Computed values

Compound, System, Functional, Remark, Result
surface reaction MoO2Cl2_ads → MoO2Cl_ads + Cl_ads on single-crystal Mo(110), -, rev-vdW-DF2, this method puts whole depositions too far uphill, reaction energy for separately adsorbed reactants and products -0.38 eV
the reaction CH2NCCH* + O* → CHCNCH* + OH* on Ru(10-11), -, rev-vdW-DF2, not checked against measurements, reaction energy for separately adsorbed reactants and products 0.71 eV
a-SiO2, "reaction Si-O + HCl → Si-Cl + H-O of one molecule with one Si-O bond, mean of representative bonds, n = 3", rev-vdW-DF2 on r2SCAN+rVV10 geometries, the same calculation in r2SCAN+rVV10 missed its lab check on reaction energies; a learned potential made the glass; at some sites the attacked bond doesn't fully break, "net reaction energy E_rxn (reference: molecule in vacuum and empty glass matrix, negative values favorable) 1.07 eV"